pyrite-type ZnSe2 (Pa-3), (100) surface, ending in Se over Zn by DFT (r2SCAN) => calculated band gap at the surface 1.14 eV
baddeleyite-type HfO₂, W_Hf-Lu_Hf pair by DFT (r2SCAN) => association energy ((Lu_Hf–W_Hf)• formed from Lu_Hf′ + W_Hf••, isolated defects minus complex) 0.57 eV, association energy ((Lu_Hf–W_Hf)× formed from Lu_Hf′ + W_Hf•, isolated defects minus complex) 0.32 eV, association energy ((Lu_Hf–W_Hf)′ formed from Lu_Hf′ + W_Hf×, isolated defects minus complex) 0.09 eV, association energy ((Lu_Hf–W_Hf)′′ formed from Lu_Hf′ + W_Hf′, isolated defects minus complex) -0.26 eV
K₂Nb₃O₅Cl₇(100) (C2/c), outermost layer K, subsurface 3 Cl by DFT (r2SCAN) => surface energy 0.09 J m⁻²
In₃AlAs₄ (P-43m), Hᵢ, in the growth that favours it most by r²SCAN+rVV10 with HSE06 band edges => formation energy (EF = Eg/2) 1.69 eV
Ag₂HgSiS₄ (Pmn2₁), S_Si by r²SCAN with HSE06 band edges => (2+/1+) level relative to the valence band maximum 0.34 eV, (2+/1+) level's depth below the conduction band minimum 1.32 eV, (1+/0) level relative to the valence band maximum 0.65 eV, (1+/0) level's depth below the conduction band minimum 1.00 eV
Ta₄AlGeC₂(10-11) (P-6m2), outermost layer Ta, subsurface C and, on the other side, outermost layer Ge, subsurface Ta and C by DFT (r2SCAN) => mean E_surf 2.32 J m⁻², half the trace of the mean surface stress tensor (tensile positive) 2.3 N/m
PrGaO₃(001) (Pnma), outermost layer 2 O, subsurface O, from the bulk band edges by DFT (r2SCAN) (remark: 4f levels left out) => valence band maximum below the vacuum level 6.71 eV
BaNiPdO₄(101) (Imma), outermost layer half a plane of Ni, subsurface Ba, from the bulk band edges by hybrid DFT (HSE06) => valence band maximum below the vacuum level 2.64 eV